Calculated properties

Compound; Functional; Result
P63/mmc Mo2GaC(0001) on P21 HfZrO4(001) [ferroelectric hafnia (100)]; r2SCAN+rVV10; "d_min (film–substrate) 1.98 angstrom; interface dipole potential 0.23 eV"
L12 NbIr₃(100)/cubic AgBr(100) interface; r2SCAN+rVV10; "d_min (film–substrate) 2.72 angstrom; interface dipole potential -0.21 eV"
tetragonal TaO₂(100)/hexagonal BN(0001) interface; r2SCAN+rVV10; "d_min (film–substrate) 3.01 angstrom; interface dipole potential 0.00 eV"
orthorhombic AuSn₄(010)/cubic GeTe(100) interface; r2SCAN+rVV10; "d_min (film–substrate) 2.72 angstrom; interface dipole potential -0.03 eV"
cubic Fe(110)/perovskite LaLuO₃(100) interface; r2SCAN+rVV10; "d_min (film–substrate) 2.13 angstrom; interface dipole potential 2.07 eV"
chalcopyrite ZnSnSb₂(100)/chalcopyrite CuAlTe₂(001) interface, fit 2; r2SCAN+rVV10; closest approach of atoms across the junction 2.51 angstrom
Fd-3m NdPt2(110) on R3c ZnSnO3(11-20); r2SCAN+rVV10; "d_min (film–substrate) 2.26 angstrom; interface dipole potential -1.57 eV"
monoclinic Nb₂Se(001)/orthorhombic Al₂TiO₅(011) interface; r2SCAN+rVV10; "d_min (film–substrate) 2.23 angstrom; interface dipole potential 0.06 eV"
MAX-phase Ti₂AlN(0001)/orthorhombic GeSe(100) interface; r2SCAN+rVV10; "d_min (film–substrate) 2.45 angstrom; interface dipole potential 0.45 eV"
P42/mnm RuO2(101) on Pca21 Bi2MoO6(110); r2SCAN+rVV10; "d_min (film–substrate) 2.04 angstrom; interface dipole potential 0.59 eV"
tetragonal TiAl₃(101)/rhombohedral LaCuO₂(01-12) interface; r2SCAN+rVV10; "d_min (film–substrate) 1.82 angstrom; interface dipole potential 1.82 eV"
tetragonal FePt(100)/hexagonal CuAlO₂(10-10) interface; r2SCAN+rVV10; "d_min (film–substrate) 2.26 angstrom; interface dipole potential -0.28 eV"
cubic AuZn(111)/rhombohedral Ga₂O₃(0001) interface; r2SCAN+rVV10; "d_min (film–substrate) 2.07 angstrom; interface dipole potential 0.20 eV"
rhombohedral MoB₂(10-14)/β-SiB₃(110) interface; r2SCAN+rVV10; "d_min (film–substrate) 1.82 angstrom; interface dipole potential 0.60 eV"
cubic Ti₂C(100)/orthorhombic Sb₂Se₃(100) interface; r2SCAN+rVV10; "d_min (film–substrate) 2.30 angstrom; interface dipole potential -0.76 eV"
perovskite Ti₃AlC(111)/SiO₂(101) [I-42d] interface; r2SCAN+rVV10; d_min (film–substrate) 1.77 angstrom
fluorite-type PrH₂(110)/tetragonal Zr₃GeO₈(101) interface; r2SCAN+rVV10; "d_min (film–substrate) 2.02 angstrom; interface dipole potential -0.60 eV"
tetragonal Mo₅Si₃(110)/hexagonal BeO(11-20) interface; r2SCAN+rVV10; "d_min (film–substrate) 1.92 angstrom; interface dipole potential 1.18 eV"
hexagonal ZrB₂(10-11)/ε-ZnO₂H₂(001) interface; r2SCAN+rVV10; "d_min (film–substrate) 1.46 angstrom; interface dipole potential 0.00 eV"
fcc Rh(100)/cubic SrSe(100) interface; r2SCAN+rVV10; "d_min (film–substrate) 2.63 angstrom; interface dipole potential 2.32 eV"
hexagonal Cr₂AlC(10-10)/cubic ZnSe(110) interface; r2SCAN+rVV10; "d_min (film–substrate) 2.11 angstrom; interface dipole potential 0.09 eV"
rutile IrO₂(110)/tetragonal Ba₂SnO₄(001) interface; r2SCAN+rVV10; "d_min (film–substrate) 1.91 angstrom; interface dipole potential 3.79 eV"
orthorhombic IrSi(101)/cubic RbCl(100) interface; r2SCAN+rVV10; "d_min (film–substrate) 3.29 angstrom; interface dipole potential 0.86 eV"
trigonal Ti₆O(0001)/orthorhombic SrCO₃(100) interface; r2SCAN+rVV10; "d_min (film–substrate) 1.94 angstrom; interface dipole potential 2.33 eV"
I4/mmm WSi2(110) on R-3 ZnTiO3(0001); r2SCAN+rVV10; "d_min (film–substrate) 2.41 angstrom; interface dipole potential 0.16 eV"
Pm-3m ThRh3(110) on Pbca PdS2(001); r2SCAN+rVV10; "d_min (film–substrate) 2.29 angstrom; interface dipole potential -0.52 eV"
NiAs-type RhTe(10-10)/orthorhombic PdS₂(001) interface; r2SCAN+rVV10; "d_min (film–substrate) 3.19 angstrom; interface dipole potential -0.02 eV"
P63/mmc PtSn(10-10) on P31c Si3N4(10-10); r2SCAN+rVV10; "d_min (film–substrate) 2.06 angstrom; interface dipole potential -0.08 eV"
orthorhombic NiSi(001)/orthorhombic BiVO₄(010) interface; r2SCAN+rVV10; "d_min (film–substrate) 1.68 angstrom; interface dipole potential -0.62 eV"
L12 ScRh₃(111)/trigonal SrMg₂Bi₂(0001) interface; r2SCAN+rVV10; "d_min (film–substrate) 2.61 angstrom; interface dipole potential 1.17 eV"
fcc Pt(110)/half-Heusler VFeSb(110) interface; r2SCAN+rVV10; "d_min (film–substrate) 2.47 angstrom; interface dipole potential 1.09 eV"
cubic Nb₃Sn(110)/cubic InSb(110) interface; r2SCAN+rVV10; "d_min (film–substrate) 2.74 angstrom; interface dipole potential -0.43 eV"